Simulation summary

| formula | system | method | remark | shortest Co-N distance from the solute [Å] | shortest Co-Rh distance from the solute [Å] | shortest Co-Ti distance from the solute [Å] | Bader charge of the Co solute [e] | Hirshfeld magnetic moment of the Co solute [μB] | Voronoi volume of the Co solute [Å³] |
|---|---|---|---|---|---|---|---|---|---|
| Co at the Rh(111)/TiN(111) coincidence interface with N-terminated TiN | optimal segregation site, A = 1.00 nm² per solute, coincidence lattice of 16:13 surface meshes, azimuthal rotation 13.9°, TiN strained by -0.4% and -0.4% | r²SCAN | an idealized interface, with no sites tried inside the TiN | 2.18 | 2.53 | 2.83 | 0.69 | 2.11 | 12.5 |